{"compound": "tolbachite (CuCl2)", "space_group": "C2/m", "method": "rev-vdW-DF2", "remark": "open d shells are described poorly without a U", "maximum phonon frequency without LO-TO splitting [cm^-1]": 306, "zero-point vibrational energy (ZPVE) [eV/atom]": 0.030, "phonon entropy at 298 K per mole of formula units [J/(mol K)]": 109.8}
{"compound": "Magnéli phase V4O7", "method": "rev-vdW-DF2", "remark": "open d shells are described poorly without a U", "maximum phonon frequency without LO-TO splitting [cm^-1]": 621, "zero-point vibrational energy (ZPVE) [eV/atom]": 0.066, "phonon entropy at 298 K per mole of formula units [J/(mol K)]": 184.9}
{"compound": "VF5 (vanadium fluoride)", "space_group": "Pnma", "method": "rev-vdW-DF2", "remark": "has imaginary modes", "maximum phonon frequency without LO-TO splitting [cm^-1]": 812, "zero-point vibrational energy (ZPVE) [eV/atom]": 0.060, "phonon entropy at 298 K per mole of formula units [J/(mol K)]": 154.6}
{"compound": "Pd2Si", "space_group": "P-62m", "method": "rev-vdW-DF2", "maximum phonon frequency without LO-TO splitting [cm^-1]": 402, "zero-point vibrational energy (ZPVE) [eV/atom]": 0.034, "phonon entropy at 298 K per mole of formula units [J/(mol K)]": 101.3}
{"compound": "HfP2 (hafnium phosphide)", "space_group": "Pnma", "method": "rev-vdW-DF2", "maximum phonon frequency without LO-TO splitting [cm^-1]": 397, "zero-point vibrational energy (ZPVE) [eV/atom]": 0.043, "phonon entropy at 298 K per mole of formula units [J/(mol K)]": 78.4}
{"compound": "D023 ZrAl3", "space_group": "I4/mmm", "method": "rev-vdW-DF2", "maximum phonon frequency without LO-TO splitting [cm^-1]": 362, "zero-point vibrational energy (ZPVE) [eV/atom]": 0.043, "phonon entropy at 298 K per mole of formula units [J/(mol K)]": 99.9}
{"compound": "Sc7Cl12 (scandium chloride)", "space_group": "R-3", "method": "rev-vdW-DF2", "remark": "has imaginary modes; its phonons are doubtful; open d shells are described poorly without a U", "maximum phonon frequency without LO-TO splitting [cm^-1]": 326, "zero-point vibrational energy (ZPVE) [eV/atom]": 0.034, "phonon entropy at 298 K per mole of formula units [J/(mol K)]": 598.9}
{"compound": "VBr3", "space_group": "R-3", "method": "rev-vdW-DF2", "remark": "open d shells are described poorly without a U", "maximum phonon frequency without LO-TO splitting [cm^-1]": 260, "zero-point vibrational energy (ZPVE) [eV/atom]": 0.024, "phonon entropy at 298 K per mole of formula units [J/(mol K)]": 163.6}
{"compound": "β-TiCl3", "space_group": "P63/mcm", "method": "rev-vdW-DF2", "remark": "has imaginary modes; open d shells are described poorly without a U", "maximum phonon frequency without LO-TO splitting [cm^-1]": 380, "zero-point vibrational energy (ZPVE) [eV/atom]": 0.034, "phonon entropy at 298 K per mole of formula units [J/(mol K)]": 134.5}
{"compound": "Sc2C (scandium carbide)", "space_group": "P-3m1", "method": "rev-vdW-DF2", "maximum phonon frequency without LO-TO splitting [cm^-1]": 581, "zero-point vibrational energy (ZPVE) [eV/atom]": 0.055, "phonon entropy at 298 K per mole of formula units [J/(mol K)]": 63.6}
{"compound": "intermetallic Mo5Al22", "space_group": "Fdd2", "method": "rev-vdW-DF2", "maximum phonon frequency without LO-TO splitting [cm^-1]": 421, "zero-point vibrational energy (ZPVE) [eV/atom]": 0.045, "phonon entropy at 298 K per mole of formula units [J/(mol K)]": 648.4}
{"compound": "IrP2", "space_group": "P21/c", "method": "rev-vdW-DF2", "maximum phonon frequency without LO-TO splitting [cm^-1]": 508, "zero-point vibrational energy (ZPVE) [eV/atom]": 0.055, "phonon entropy at 298 K per mole of formula units [J/(mol K)]": 63.0}
{"compound": "β1-NiZn", "method": "rev-vdW-DF2", "maximum phonon frequency without LO-TO splitting [cm^-1]": 266, "zero-point vibrational energy (ZPVE) [eV/atom]": 0.032, "phonon entropy at 298 K per mole of formula units [J/(mol K)]": 63.2}
{"compound": "RuI3 (ruthenium iodide)", "space_group": "Pmmn", "method": "rev-vdW-DF2", "maximum phonon frequency without LO-TO splitting [cm^-1]": 230, "zero-point vibrational energy (ZPVE) [eV/atom]": 0.021, "phonon entropy at 298 K per mole of formula units [J/(mol K)]": 179.7}
{"compound": "alpha-Ta2C", "method": "rev-vdW-DF2", "maximum phonon frequency without LO-TO splitting [cm^-1]": 676, "zero-point vibrational energy (ZPVE) [eV/atom]": 0.059, "phonon entropy at 298 K per mole of formula units [J/(mol K)]": 72.4}
{"compound": "NbP2 (niobium phosphide)", "space_group": "C2/m", "method": "rev-vdW-DF2", "maximum phonon frequency without LO-TO splitting [cm^-1]": 446, "zero-point vibrational energy (ZPVE) [eV/atom]": 0.051, "phonon entropy at 298 K per mole of formula units [J/(mol K)]": 64.1}
{"compound": "cementite-type Co3C", "method": "rev-vdW-DF2", "maximum phonon frequency without LO-TO splitting [cm^-1]": 620, "zero-point vibrational energy (ZPVE) [eV/atom]": 0.051, "phonon entropy at 298 K per mole of formula units [J/(mol K)]": 92.6}
{"compound": "MoO2I2", "space_group": "C2/c", "method": "rev-vdW-DF2", "remark": "has imaginary modes; its phonons are doubtful", "maximum phonon frequency without LO-TO splitting [cm^-1]": 913, "zero-point vibrational energy (ZPVE) [eV/atom]": 0.047, "phonon entropy at 298 K per mole of formula units [J/(mol K)]": 162.7}